First-principles data

Compound, Space group, System, Functional, Computed band gap [eV], experimental value
Ti3N4, C2/m, -, optB86b-vdW, 0.31, Ti3N4 (phase not stated): optical gap = 0.93 eV
Ge4RuP4, P1, -3% biaxial strain in the (001) plane, HSE06, 1.86, -
ScIrNiIn, F-43m, -, HSE06, 0.00, -
TiPdPtGa, F-43m, on the lattice of TiPdNiGa, HSE12s, 0.00, -
TiV2CN2, Cm, -, HSEsol, 0.00, -
Ga5AlP4As2, P3m1, "+2% uniaxial strain along [11-20], other dimensions held", HSE06, 1.10, -
In6PSb5, C222, -, HSE06, 0.31, -
Sc2HfIr2, P-3m1, "+2.25% uniaxial strain along [11-20], other dimensions held", vdW-DF3-opt2, 0.00, -
1T-TaS2, -, "+3.6% uniaxial strain along [11-20], other dimensions held", r²SCAN, 0.00, -
BaNbB4, Cmmm, -, PBEsol, 0.00, -
Mg5InGa, P4/mmm, -, HSE06, 0.00, -
RbMgAgTe2, I-4m2, -, DD-RSH-CAM, 2.85, -
CdZrO3, Pnma, on the lattice of CaZrO3, LDA, 2.35, -
Hf2ZrS2Se4, C2/m, -, LDA, 0.45, -
L10 MnPd, -, -2.25% uniaxial strain along [110], HSE06, 0.00, -
Mo2TiS3Se3, R3, on the lattice of Zr2TiS3Se3, LDA, 0.00, -
Pb2HgS3, C2/m, -, r2SCANh, 1.17, -
Al7P2As5, R3m, on the lattice of Ga7P2As5, TASK, 2.32, -
PbRuTeO6, P312, -1% biaxial strain in the (0001) plane, HSE06, 1.72, -
Y2H2O2SeS, Pm, on the lattice of In2H2O2SeS, DD-RSH-CAM, 4.08, -
MoCo4, I4/m, -, PBEsol+DMFT, 0.00, -
Cs3H2F, Immm, -, r2SCAN+SOC, 3.15, -
Mo4Cr, P-1, -, HSEsol, 0.00, -
NbCr2C2, R-3m, "+1.5% uniaxial strain along [1-100], other dimensions held", HISS, 0.00, -